With HSEsol, we obtain for Ba3 O6 Se1 (space group R-3) a theoretical energy gap of 4.96 eV.